{"compound": "As4Mg3Zn2", "space_group": "C2/m, no. 12", "method": "DFT-r2SCAN", "shortest Zn–As bond length [Å]": 2.46, "shortest Mg–As bond length [Å]": 2.65}
{"compound": "CrB", "space_group": "Pnma", "method": "DFT-r2SCAN", "average net Bader charge per Cr atom [e]": 0.86, "average net Bader charge per B atom [e]": -0.86}
{"compound": "C12H14CuN4O4", "space_group": "P2_1, no. 4", "method": "r²SCAN+rVV10", "magnetic moment on the copper atom [μ_B]": 0.65}
{"compound": "Cs8In2O7", "space_group": "P2_1/c, no. 14", "method": "r²SCAN+SOC", "VB spin splitting [meV]": 0.00, "k-linear spin-splitting coefficient of the valence band [eV Å]": 0.00, "SOC-induced conduction-band spin splitting [meV]": 0.00, "CB spin-splitting coefficient α [eV Å]": 0.00}